Computed values

Q: What does HISS give for the Ge–Hf complex (Ge_Si–Hf_Si) in β-Si3N4 in P63/m (M_tot = 1 μ_B at q = -1, M_tot = 0 μ_B at q = -2, metastable state at q = -1) (remark: it has rearranged away from the named sites; one charge is never the lowest (negative U); this method missed its lab check)?
A: The double acceptor level (2−/−) above E_v is 3.59 eV and the double acceptor level (2−/−) below E_c is 3.04 eV.

Q: What does dielectric-dependent range-separated hybrid r2SCAN give for isolated calcium adatom on an unsupported 2H-WSe2 monolayer (remark: depends on the cell's size; such values missed their lab check)?
A: The acceptor level (−/0) above E_v is 2.42 eV, the acceptor level (−/0) below E_c is 0.16 eV and the position of the 0/-1 defect transition level relative to E_vac is -3.35 eV.

Task: estimate the r²SCAN result for an extra Ag atom in amorphous ZrSiO4 (mean over cells' lowest sites) (remark: not checked against measurements; a learned potential made the glass).
Answer: double donor level (+/2+) above E_v 0.08 eV

Q: What does G0W0@r2SCAN + r2SCAN+rVV10 relaxation energies give for an interstitial Pt atom in ordered Mg0.5Zn0.5Se in P-4m2 (alloy with ordered site occupancies) (remark: a lower state may be missing; spin-orbit coupling matters here, and is left out; less sure for a partly filled d or f shell; a charge may not be stable; the host's gap may be too narrow; not converged with the cell's size; not checked against measurements)?
A: The double donor level (+/2+) above E_v is 0.69 eV and the donor level (0/+) above E_v is 0.92 eV.

Q: What does r2SCAN with HSE06 band edges give for an interstitial Au atom in cubic SrTiO3 in Pm-3m (remark: a lower state may be missing; spin-orbit coupling matters here, and is left out; less sure for a partly filled d or f shell; the host's gap is unsure)?
A: The transition level (+/3+) above E_v is 2.00 eV and the transition level (+/3+) below E_c is 1.33 eV.

Q: What does r²SCAN give for C on O's site next to interstitial Cu in α-quartz SiO2 in P3221 (net spin 1 μB at charge -2 and 0 μB at charge -3, in a metastable form at charge -2) (remark: one charge is never the lowest (negative U); an unsure charge correction; this method missed its lab check)?
A: The triple acceptor level (3−/2−) above E_v is 4.95 eV and the triple acceptor level (3−/2−) below E_c is 1.66 eV.

Q: What does HSE06 give for a Fe substitutional on La in hexagonal La2O3 in P-3m1 (remark: less sure for a partly filled d or f shell; r2SCAN misplaces the host's 4f levels; the host's gap may be too narrow; this method missed its lab check)?
A: The triple donor level (2+/3+) above E_v is 0.52 eV, the triple donor level (2+/3+) below E_c is 4.71 eV, the transition level (0/2+) above E_v is 0.73 eV, the transition level (0/2+) below E_c is 4.50 eV, the acceptor level (−/0) above E_v is 3.12 eV and the acceptor level (−/0) below E_c is 2.11 eV.

Q: What does r2SCAN with HSE06 band edges give for an interstitial Ag atom in macedonite (PbTiO3) (remark: a lower state may be missing; less sure for a partly filled d or f shell; the host's gap is unsure)?
A: The transition level (+/3+) above E_v is 0.65 eV and the transition level (+/3+) below E_c is 2.41 eV.

Task: estimate the HSEsol result for the La–H complex (La_Zr–H_i) in zircon-type ZrSiO4 (lowest-energy configuration for each charge state) (remark: not checked against measurements).
Answer: transition level (0/2+) above E_v 0.16 eV, pressure derivative of the (+2/0) level position above the valence-band maximum -2 meV/GPa and d[E_C − ε(+2/0)]/dP 27 meV/GPa

Q: What does r2SCAN+rVV10 + SOC give for the Nb_W+Cl_S complex, two substituents on neighbouring sites, in isolated free-standing monolayer 2H-WS2 (remark: such values missed their lab check)?
A: The acceptor level (−/0) above E_v is 2.01 eV, the acceptor level (−/0) below E_c is -0.30 eV and the position of the 0/-1 defect transition level relative to E_vac is -3.71 eV.

Q: What does DD-RSH-CAM give for a N substitutional on S in ordered GeSe0.75S0.25 in P-1 (alloy with ordered site occupancies) (remark: may be too deep; a lower state may be missing; this method missed its lab check)?
A: The acceptor level (−/0) above E_v is 0.17 eV and the acceptor level (−/0) below E_c is 1.24 eV.

Task: estimate the HSE06 result for Se on O's site in bixbyite In2O3 in Ia-3 (net spin 1 μB at charge +3 and 0 μB at charge +2, in a metastable form at charge +3) (remark: it has rearranged away from the named sites; one charge is never the lowest (negative U); the host itself traps this carrier about as well).
Answer: triple donor level (2+/3+) above E_v 0.02 eV and triple donor level (2+/3+) below E_c 2.58 eV

Task: estimate the HSE06 result for Sb_Se point defect in suspended monolayer 1T-SnSe2 (remark: a charge is only barely stable; such values missed their lab check).
Answer: transition level (−/+) above E_v 1.29 eV, transition level (−/+) below E_c 0.23 eV and position of the +1/-1 defect transition level relative to E_vac -5.29 eV

Task: estimate the HSE06 result for Nb on Hf's site next to Sr on Hf's site in monoclinic HfO2 in P21/c (in its lowest form at each charge) (remark: the pair may not be bound; not checked against measurements).
Answer: triple acceptor level (3−/2−) above E_v 5.06 eV, pressure derivative of the (-2/-3) level position above the valence-band maximum 31 meV/GPa and d[E_C − ε(-2/-3)]/dP -30 meV/GPa

Task: estimate the DD-RSH-CAM result for Nb on Al's site in InAlP2 in P-4m2 (remark: less sure for a partly filled d or f shell; a charge may not be stable).
Answer: double donor level (+/2+) above E_v 0.23 eV and double donor level (+/2+) below E_c 2.14 eV

Q: What does HISS give for O on C's site next to a vacancy of C in C in Fd-3m (net spin 1 μB at charge +1 and 2 μB at charge 0) (remark: may be a broken-symmetry spin state; this method missed its lab check)?
A: The donor level (0/+) above E_v is 2.17 eV and the donor level (0/+) below E_c is 3.85 eV.

Task: estimate the HSE06 result for an interstitial Ta atom in cubic GaAs (net spin moment: 2 μB for charge +1, 1 μB for charge 0).
Answer: donor level (0/+) above E_v 1.29 eV and donor level (0/+) below E_c 0.06 eV

Task: estimate the r²SCAN result for an interstitial N atom in alpha-Al2O3 in R-3c (net spin moment: 2 μB for charge +1, 1 μB for charge 0) (remark: the same atoms are lower as another defect; this method missed its lab check).
Answer: donor level (0/+) above E_v 1.64 eV and donor level (0/+) below E_c 5.51 eV

Q: What does r2SCAN with HSE06 band edges give for interstitial As in Ga3AlP4 in P-43m (an ordered alloy) (remark: a lower state may be missing; the guest may have taken a host atom's site)?
A: The transition level (−/+) above E_v is 1.35 eV and the transition level (−/+) below E_c is 0.94 eV.

Q: What does HSE06 give for a Pt substitutional on Ga in zinc-blende GaP (remark: spin-orbit coupling matters here, and is left out; less sure for a partly filled d or f shell)?
A: The donor level (0/+) above E_v is 0.49 eV, the donor level (0/+) below E_c is 1.77 eV, the acceptor level (−/0) above E_v is 0.83 eV, the acceptor level (−/0) below E_c is 1.43 eV, the double acceptor level (2−/−) above E_v is 1.57 eV and the double acceptor level (2−/−) below E_c is 0.69 eV.

Task: estimate the HSE06 result for a Be substitutional on As in α-As2Se3 (4e Wyckoff site, 3 Se neighbours, mean distance 2.42 Å) (remark: not checked against measurements).
Answer: transition level (−/+) above E_v 0.51 eV and transition level (−/+) below E_c 1.53 eV

Q: What does r²SCAN give for the Ga–N complex (Ga_Hf–N_O) in ordered Hf0.5Zr0.5O2 in Pc (ordered alloy, ground-state structure in each charge state) (remark: its two charges lie on unlike sites or axes; not checked against measurements)?
A: The transition level (2−/+) above E_v is 1.54 eV, the pressure derivative of the (+1/-2) level position above the valence-band maximum is -1 meV/GPa and the d[E_C − ε(+1/-2)]/dP is 14 meV/GPa.

Q: What does r²SCAN give for the complex formed by a vanadium substitutional on Si and a vacancy on the Si sublattice in 4H-SiC in P63mc (Si_h–Si_k site pair, M(q = -2) = 1 μ_B, M(q = -3) = 0 μ_B) (remark: the spin is unsure; may be a broken-symmetry spin state; this method missed its lab check)?
A: The triple acceptor level (3−/2−) above E_v is 2.47 eV and the triple acceptor level (3−/2−) below E_c is 0.14 eV.

Task: estimate the r2SCAN+rVV10 on r2SCAN geometries result for an Mn atom dissolved interstitially in amorphous InGaZnO4 (lowest-energy site per supercell, averaged over supercells) (remark: not checked against measurements; a learned potential made the glass).
Answer: transition level (3+/4+) above E_v 0.36 eV

Q: What does r2SCAN+rVV10 with HSE06 band edges + a hydrogenic model with r2SCAN's band mass give for an Er substitutional on Ge in ordered GeSe0.25S0.75 in P-1 (atomically ordered alloy, substitution at the 2i Wyckoff site, 3 neighbouring S atoms, average site–S distance 2.44 Å) (remark: this method missed its lab check; 4f levels left out)?
A: The donor level (0/+) above E_v is 1.59 eV and the donor level (0/+) below E_c is 0.03 eV.

Task: estimate the G0W0@r2SCAN + r2SCAN+rVV10 relaxation energies result for Ru on Al's site in Al2SbAs in P-4m2 (an ordered alloy) (remark: spin-orbit coupling matters here, and is left out; less sure for a partly filled d or f shell; not converged with the cell's size; not checked against measurements).
Answer: donor level (0/+) above E_v 0.65 eV and acceptor level (−/0) above E_v 1.29 eV

Task: estimate the DD-RSH-CAM result for a Rh substitutional on Ta in LiNbO3-type LiTaO3 (remark: less sure for a partly filled d or f shell).
Answer: transition level (−/+) above E_v 2.47 eV, transition level (−/+) below E_c 4.07 eV, double acceptor level (2−/−) above E_v 2.85 eV, double acceptor level (2−/−) below E_c 3.69 eV, triple acceptor level (3−/2−) above E_v 5.30 eV and triple acceptor level (3−/2−) below E_c 1.24 eV

Q: What does HSE06 give for the Y–vacancy complex (Y_Hf–V_O) in HfSiO4 in I41/amd (lowest-energy configuration for each charge state) (remark: the pair may not be bound; not checked against measurements)?
A: The double acceptor level (2−/−) above E_v is 6.94 eV, the pressure derivative of the (-1/-2) level position above the valence-band maximum is 14 meV/GPa and the d[E_C − ε(-1/-2)]/dP is 10 meV/GPa.

Q: What does HSE06 give for Sr on Y's site in YAl3N4 in Cm (an ordered alloy) (remark: the carriers may be the host's own; a charge may not be stable; the host's gap may be too narrow; not checked against measurements)?
A: The transition level (+/3+) above E_v is 0.51 eV, the transition level (+/3+) below E_c is 3.22 eV, the donor level (0/+) above E_v is 0.58 eV and the donor level (0/+) below E_c is 3.15 eV.

Q: What does HSE06 give for Br on Se's site in orthorhombic Sb2Se3 in Pnma (on the 4c site with 3 Sb neighbours at a mean 2.76 Å) (remark: a lower state may be missing; this method missed its lab check)?
A: The transition level (−/+) above E_v is 1.25 eV and the transition level (−/+) below E_c is 0.19 eV.

Task: estimate the r2SCAN with HSE06 band edges result for Ru on Dy's site in Dy2O3 in Ia-3 (on the 8a site with 6 O neighbours at a mean 2.28 Å) (remark: less sure for a partly filled d or f shell; the host's gap may be too narrow).
Answer: double donor level (+/2+) above E_v 2.13 eV, double donor level (+/2+) below E_c 3.32 eV, donor level (0/+) above E_v 3.04 eV, donor level (0/+) below E_c 2.41 eV, acceptor level (−/0) above E_v 3.85 eV and acceptor level (−/0) below E_c 1.60 eV

Q: What does DD-RSH-CAM give for a Cd substitutional on C in Si2CN4 in Aea2 (remark: the carriers may be the host's own; a charge may not be stable)?
A: The transition level (3+/4+) above E_v is 1.30 eV and the transition level (3+/4+) below E_c is 6.16 eV.